{"compound": "4H-silicon carbide", "system": "Sc_Si, 4H polytype, charge 0, spin 1/2, on the quasi-cubic site of Si, about Cs symmetry, nucleus: Si with 4 C at 1.86 to 1.89 Å, 4.5 Å from the atom with the most spin, mean of 2 alike", "method": "r²SCAN on HSE06 geometries", "net spin within the atom's Voronoi cell [electrons]": 0.009}
{"compound": "alpha-quartz SiO2", "space_group": "P3221", "system": "Ga on Si's site next to Mg on Si's site, charge 0, spin 1/2, about C1 symmetry, nucleus: Si with 4 O at 1.58 to 1.72 Å, 2.42 Å from the atom with the most spin", "method": "r²SCAN on HSE06 geometries", "remark": "the isotropic part lacks core polarization", "²⁹Si isotropic hf coupling (A_xx + A_yy + A_zz)/3 [MHz]": 15.0, "A_dip(²⁹Si) (A∥ = A_iso + 2A_dip) [MHz]": -0.59}
{"compound": "near-interface Si vacancy at nitrided SiO2 on the polar faces of 4H-SiC", "system": "1.3 Å into the 4H-SiC from interface 2, the C face, (000-1), of 4H-SiC against nitrided SiO2, at a site bonded to 2 C + 2 N, Fermi level at the VBM of 4H-SiC, against Si", "method": "r²SCAN", "remark": "one site in one model; the defect moves or rebonds away from this site; includes a wider rearrangement of the stack; not converged with the cell's size; not checked against measurements", "defect formation energy E_f for q = +2 [eV]": 2.41, "defect formation energy E_f for q = +1 [eV]": 3.64}
{"compound": "gaseous Mo(CH3N(CH3)NH)Br3", "method": "ωB97M-V//ωB97X-D3(BJ)", "remark": "the singlet is spin-contaminated, so the true gap may be twice this", "singlet–triplet energy difference (singlet minus triplet) [kJ mol⁻¹]": 32.9}
{"compound": "CrO2Cl2 + H2O2 → CrO2(OOH)Cl + HCl (gas-phase protonolysis)", "method": "PW6B95-D3(BJ)//ωB97X-D3(BJ)", "remark": "the same calculation in ωB97M-V missed its lab check on transition metals' reaction enthalpies", "ΔH of reaction at 298 K [kJ mol⁻¹]": 7.9}
{"compound": "amorphous phase of In-Ga-Zn-O with 1:1:2 cation stoichiometry", "system": "In atom (bonded to 6 O at 2.05 to 2.26 Å), sample 7, generated by quenching, no defect introduced", "method": "HSE06 on r²SCAN geometries", "remark": "such values missed their lab check, which had only other elements; a learned potential made the glass", "indium-115 quadrupolar coupling C_Q [MHz]": 198}
{"compound": "zinc-blende gallium arsenide", "space_group": "No. 216", "system": "nearest-neighbor Sn_Ga–V_Ga pair, charge -1, spin 1/2, about C1 symmetry, nucleus: As with 3 Ga at 2.42 to 2.45 Å, 3.65 Å from the atom with the most spin", "method": "DD-PBE0 on HSE06 geometries", "remark": "probably depends on the cell's size; sensitive to the k-mesh", "⁷⁵As nuclear quadrupole coupling constant [MHz]": -44.9, "net spin within the atom's Voronoi cell [electrons]": 0.058}
{"compound": "reactant complex (RC) of the protolysis Al(OH)Cl2(g) + H2O(g) → Al(OH)2Cl(g) + HCl(g)", "system": "2S+1 = 1", "method": "PBE0-D3(BJ)//ωB97X-D3(BJ)", "remark": "not checked against measurements", "enthalpy change from the free reactants at 298 K [kJ mol⁻¹]": -105.1}
{"compound": "sinoite (disilicon dinitride oxide)", "system": "Zr diffusing interstitially, path: the lowest for long-range travel along one line, charge +2", "method": "HSE", "remark": "the supercell may bias an open shell's anisotropy; not checked against measurements", "lowest principal value of the elastic dipole difference, saddle point minus orientation-averaged ground state (positive = expansive) [eV]": -2.3, "middle principal value of the elastic dipole difference between the transition state and the orientational average of the ground state, positive for expansion [eV]": 3.2, "ΔP_max, largest principal elastic dipole of the transition state after subtracting the orientation-averaged ground-state dipole (positive for dilatation of the crystal) [eV]": 7.9}
{"compound": "third intermediate in the aqueous cleavage of the Si-C bond of Si(OH)F2-CH3 (a cluster model of a low-k organosilicate) by F⁻ with NH4⁺", "system": "3 further explicit waters, etchant at 1 mol/L, its parts already together, associative path; at this point: adduct", "method": "ωB97M-V/SMD//B3LYP-D4", "Wiberg bond index (WBI) for the Si-C bond to the departing group": 0.75, "IAO charge on the central Si atom [e]": 1.85, "leaving C atom charge (IAO) [e]": -0.91}
{"compound": "initially bare diamond(100), with symmetric dimers (2×1), after adsorbing 7.9 HF per nm²", "system": "1.01 nm² cell", "method": "HSE06//r²SCAN+rVV10", "remark": "r2SCAN+rVV10 missed its lab check on level shifts; r2SCAN+rVV10's magnetism here may be an artefact", "vacuum level shift relative to the unmodified surface, referenced to the electrostatic potential deep in the slab [eV]": -0.22}
{"compound": "a free-standing (101) film of 8 cation layers cut from monoclinic (P21/c) ZrO2", "system": "with 2 H2O taken up on each face per 42 Å² cell", "method": "r²SCAN+rVV10", "remark": "not checked against measurements", "percent change in the distance between cation planes 1 and 2 with respect to the bulk (counting inward from each surface and averaging the two) [%]": -5.6, "percent change in the distance between cation planes 2 and 3 with respect to the bulk (counting inward from each surface and averaging the two) [%]": 3.7, "percent change in the distance between cation planes 3 and 4 with respect to the bulk (counting inward from each surface and averaging the two) [%]": -0.9, "percent change in the distance between cation planes 4 and 5 with respect to the bulk (counting inward from each surface and averaging the two) [%]": 2.4}
{"compound": "electrode reaction [Cu(NH3)2(H2O)4]³⁺ + e⁻ ⇄ [Cu(NH3)2(H2O)4]²⁺ (aqueous)", "method": "ωB97M-V/C-PCM//B3LYP-D4 with no outer waters and a literature proton hydration energy", "remark": "the same calculation in ωB97M-V/SMD missed its lab check", "standard reduction potential E° versus the standard hydrogen electrode [V]": 3.82}
{"compound": "2H-MoSe2", "space_group": "P63/mmc", "system": "Mn on Mo's site", "method": "DD-RSH-CAM", "distance between Mn and its nearest neighbor Se in the +1 charge state [angstrom]": 2.52, "magnitude of the Mn displacement from its lattice site for defect charge +1 [angstrom]": 0.01, "distance between Mn and its nearest neighbor Se in the 0 charge state [angstrom]": 2.52, "magnitude of the Mn displacement from its lattice site for defect charge 0 [angstrom]": 0.09, "distance between Mn and its nearest neighbor Se in the -1 charge state [angstrom]": 2.51, "magnitude of the Mn displacement from its lattice site for defect charge -1 [angstrom]": 0.04}
{"compound": "GeSe2 glass", "system": "one Kr atom, guest stationary in the most stable position of one cell, its centre 3.34 Å from the nearest atom of the empty glass, nearest guest–host pair Kr–Se at 3.67 Å", "method": "r²SCAN+rVV10", "remark": "a learned potential made the glass", "net Bader charge of the krypton atom [e]": -0.03, "maximum atomic displacement of the glass [angstrom]": 0.34, "strain energy of the glass network [eV]": 0.05}
{"compound": "N vacancy with 2 H atoms added near the interface between Al2O3 and GaN(0001)", "system": "at a depth of 6.2 Å in GaN, measured from interface 2 between its N face (000-1) and Al2O3", "method": "HSE", "remark": "one site in one model; the passivant doesn't stay bonded at the defect; not checked against measurements", "binding energy (positive if bound) relative to 2 separate atoms of interstitial H 5.1 Å into the GaN (Fermi level at the VBM of GaN) [eV]": -1.00}
{"compound": "amorphous Ga-Zn-O with Ga:Zn = 1:5", "system": "Zn atom (bonded to 4 O; 2.57 Å from the defect) at interstitial H (charge +1; as a hydroxyl; nearest metals Zn at 2.3 Å, Zn at 2.5 Å, Zn at 2.5 Å, Zn at 2.6 Å and Zn at 2.7 Å)", "method": "LAK on r²SCAN geometries", "remark": "such values missed their lab check; a learned potential made the glass", "⁶⁷Zn NMR quadrupolar coupling parameter C_Q [MHz]": -19.9}
{"compound": "H-elimination step cyclo[C(CH2CH3)(O)CHCCHCH]* → cyclo[C(CH2CH3)(O)CHCCCH]* + H* on an Ir(100) slab", "method": "optB88-vdW//rev-vdW-DF2", "remark": "not checked against measurements", "ΔE of reaction with adsorbates at infinite separation [eV]": -0.04}
{"compound": "reaction (CH3)2NNH2* → N(CH3)2* + NH2* on Ru(0001) precovered with 1.3 dmbd per nm²", "system": "1.59 nm² cell, dmbd: 2,3-dimethylbutadiene", "method": "harmonic transition-state theory on optB88-vdW//rev-vdW-DF2", "remark": "the same calculation in rev-vdW-DF2 missed its lab check on clean surfaces' barriers; may be too fast, as any rise to the separated fragments isn't counted", "200 °C forward rate constant, log10(k/s⁻¹)": 9.9, "300 °C forward rate constant, log10(k/s⁻¹)": 10.5, "400 °C forward rate constant, log10(k/s⁻¹)": 10.9}
{"compound": "amorphous In-Zn oxide (In:Zn = 1:5)", "system": "O atom (neighbours Zn at 1.90 Å (which has 4 O), Zn at 2.06 Å (4 O), In at 2.15 Å (3 O), In at 2.42 Å (6 O); 2.44 Å from the defect) at an O vacancy with one H 3.5 Å away (charge -1; as H on metal; the missing O was bonded to 1 In and 3 Zn; the metals nearest to the vacant site are In at 1.6 Å, Zn at 1.9 Å, Zn at 2.6 Å, Zn at 2.6 Å and Zn at 3.0 Å)", "method": "HSE06 ΔSCF on r²SCAN geometries", "remark": "not checked against measurements; a learned potential made the glass; metals trap two of the electrons, and in HSE06 such forms are almost never as stable as charge +1; includes a lasting rearrangement of the glass; without the cell's charged background, about 0.2 eV higher per unit of positive charge", "ΔE_B(O 1s) with respect to the pristine-film O average [eV]": -0.76}
{"compound": "HfZrO4", "space_group": "Pc", "system": "Si on Hf's site, net spin 1 μB at charge -1 and 0 μB at charge -2", "method": "r²SCAN", "remark": "a lower electronic state was found; such energies were too low in their lab check", "Franck-Condon photoionization energy for electron release from charge -2 [eV]": 1.37}
{"compound": "BiSbTe3", "space_group": "No. 10", "system": "Ag_Bi, alloy with ordered site occupancies", "method": "HSE", "remark": "a further charge may be stable; this method missed its lab check", "highest stable defect charge state [e]": 0.00, "lowest thermodynamically stable charge state [e]": -2}
{"compound": "wurtzite aluminum nitride", "system": "nearest-neighbor Li_Al–O_N pair, q = 0, S = 1/2, approximate Cs symmetry", "method": "PBEsol on HSE06 geometries", "N↑ − N↓ summed over all Al atoms [electrons]": 0.02, "N↑ − N↓ summed over all Li atoms [electrons]": 0.02, "N↑ − N↓ summed over all N atoms [electrons]": 0.95, "N↑ − N↓ summed over all O atoms [electrons]": 0.00}
{"compound": "amorphous In-Ga-O with In:Ga = 1:5", "system": "O atom (bonded to 3 Ga; 2.81 Å from the defect) at an O vacancy with one H 2.8 Å away (charge -1; as H on metal; the missing O was bonded to 3 Ga; the metals nearest to the vacant site are Ga at 1.5 Å, Ga at 1.7 Å, Ga at 2.2 Å, Ga at 3.2 Å and Ga at 3.3 Å)", "method": "r²SCAN", "remark": "such values missed their lab check; a learned potential made the glass; metals trap two of the electrons, and in HSE06 such forms are almost never as stable as charge +1", "¹⁷O quadrupole coupling constant (C_Q) [MHz]": -3.18, "EFG asymmetry parameter η": 0.80}